PBEsol predicts that AlB2-type NbB2 in P6/mmm has a stiffness matrix element C13 of 196.6 GPa, a stiffness matrix element C33 of 463.6 GPa, a stiffness matrix element C44 of 235.2 GPa, a polycrystalline Poisson's ratio ν (Hill average) of 0.210, a polycrystalline longitudinal elastic wave velocity vl of 9.217 km s⁻¹ and a vt (polycrystal) of 5.583 km s⁻¹.
MACE-MPA-0 (machine-learned potential) gives CuAu-ordered In0.5Ga0.5P in #115 (-1% (001) biaxial strain) a mean atomic volume of 24 Å^3/atom.
PBEsol predicts that ordered MgSe0.75S0.25 in #221 has an E_f of -1.3 eV/atom.
PBEsol predicts that B2 OsAl has a mean density of states in a window of roughly ±0.4 eV centred on EF of 0.672 states/eV per atom, a polycrystalline shear modulus in the Voigt-Reuss-Hill approximation of 128.5 GPa, a Hill Young's modulus EH of 330.2 GPa, a stiffness matrix element C11 of 376.8 GPa, a stiffness matrix element C12 of 195.3 GPa and a stiffness matrix element C44 of 162.2 GPa.